First-principles data

formula	symmetry	theory	result
ScAlAs2	P-4m2	PET-MAD-S 1.6 (machine-learned potential)	polycrystalline shear modulus in the Voigt-Reuss-Hill approximation 11.59 GPa; Hill-averaged Young's modulus 32.75 GPa; c11 99.17 GPa; c12 30.90 GPa; c13 53.06 GPa; c33 99.74 GPa
TiNbRu2	P4/mmm, no. 123	PBEsol	DOS near E_F (about ±0.2 eV) 0.760 states/eV per atom; mean Fermi speed 3.252 10⁵ m/s; polycrystalline shear modulus in the Voigt-Reuss-Hill approximation 87.05 GPa; Hill-averaged Young's modulus 233.6 GPa; c11 365.1 GPa; c12 169.5 GPa